First-principles data

Within TASK, a Ga vacancy near the interface of Al2O3 on GaN(0001) (0.8 Å into the GaN from interface 1, the Ga face, (0001), of GaN against Al2O3, at a site bonded to 3 N + 1 O) (remark: one site in one model; includes a wider rearrangement of the stack; not converged with the cell's size; the same calculation in HSE06 missed its lab check) is found to have a transition level above valence band of GaN (-2/-3) of 1.59 eV.

an O vacancy near the interface of a SiO2 layer on the polar faces of GaN (1.8 Å into the amorphous SiO2 from interface 2, the N face, (000-1), of GaN against SiO2, at a site bonded to 1 Ga + 1 Si) was studied in r²SCAN (remark: one site in one model; a metastable level in HSE06; the defect moves or rebonds away from this site; not converged with the cell's size; the same calculation in HSE06 missed its lab check), where its transition level above valence band of GaN (+2/+1) equals 2.15 eV and its transition level above valence band of GaN (+1/0) equals 0.77 eV.

Within TASK, V_N near the Al0.25Ga0.75N/GaN(0001) interface, with the Al0.25Ga0.75N pseudomorphic (6.2 Å deep in GaN from interface 2, the N-polar (000-1) face of GaN in contact with Al0.25Ga0.75N, 4-fold Ga coordinated) (remark: one site in one model; the same calculation in HSE06 missed its lab check) is found to have a transition level above valence band of GaN (+1/0) of 2.69 eV and a transition level above valence band of GaN (0/-1) of 2.72 eV.

an N vacancy near the interface of a Si3N4 layer on the polar faces of GaN (interface 1, GaN (0001) (Ga face)/amorphous Si3N4, d = 3.7 Å into the Si3N4, site bonded to 3 Si atoms) was studied in HISS (remark: one site in one model; a metastable level in HSE06; the defect moves or rebonds away from this site; includes a wider rearrangement of the stack; not converged with the cell's size; the same calculation in HSE06 missed its lab check), where its transition level above valence band of GaN (+1/0) equals 3.36 eV and its transition level above valence band of GaN (0/-1) equals 2.61 eV.